DFT results

[RPBE//rev-vdW-DF2] dissociation of adsorbed HN(CH3)2 into adsorbed CH3NHCH2 and H on Ru(10-11): barrier height from the adsorbed reactant to the transition state = 0.68 eV, apparent activation energy relative to the gas-phase reactant = 0.08 eV
[r2SCAN+rVV10//rev-vdW-DF2] dissociation of adsorbed HCOO into adsorbed CO2 and H on Mo(110) (remark: the same calculation in rev-vdW-DF2 missed its lab check): barrier height from the adsorbed reactant to the transition state = 0.66 eV
[rev-vdW-DF2] dissociation step *HCOOH → *HCO + *OH on Cl/Rh(111) with 6.0 Cl atoms per nm² already on the surface, lateral cell area: 1.01 nm² (remark: this method missed its lab check on clean surfaces' barriers; the barrier may be too high, as the path starts above the reactants' lowest state): barrier height from the adsorbed reactant to the transition state = 1.14 eV, E_a,rev (from separately adsorbed products) = 0.59 eV, apparent activation energy relative to the gas-phase reactant = 0.45 eV, transition-state destabilisation relative to the clean surface, both energies referenced to the gas (positive = less stable) = 0.66 eV
[r2SCAN+rVV10//rev-vdW-DF2] elementary step cyclo[CCH2CH2CHCH(O)CH2CH2CH]* → cyclo[CCCH2CH2CH(O)CHCH2CH2]* + H* on the Ir(211) surface (remark: the same calculation in rev-vdW-DF2 missed its lab check): barrier height from the adsorbed reactant to the transition state = 0.25 eV
[rev-vdW-DF2] the reaction SiI2N(CH3)2* → SiIN(CH3)2* + I* on Si-terminated tetragonal MoSi2(112) (remark: this method missed its lab check; the saddle has no imaginary mode on a rigid slab): barrier height from the adsorbed reactant to the transition state = 0.03 eV
[r2SCAN+rVV10//rev-vdW-DF2] the reaction SiCH3* → CH3* + Si* on Si-terminated C49-TiSi2(021) (axes a < c < b) (remark: the same calculation in rev-vdW-DF2 missed its lab check): barrier height from the adsorbed reactant to the transition state = 1.71 eV
[rev-vdW-DF2] Al(CH3O)I2* → Al(CH3O)I* + I* on the Al-terminated Al3Ta(110) surface (remark: this method missed its lab check): barrier height from the adsorbed reactant to the transition state = 0.47 eV, apparent activation energy relative to the gas-phase reactant = -2.61 eV
[RPBE//rev-vdW-DF2] bromine transfer from adsorbed Ta(NH)Br3 to the N-terminated ε-TaN(10-11) surface to form adsorbed Ta(NH)Br2: barrier height from the adsorbed reactant to the transition state = 0.11 eV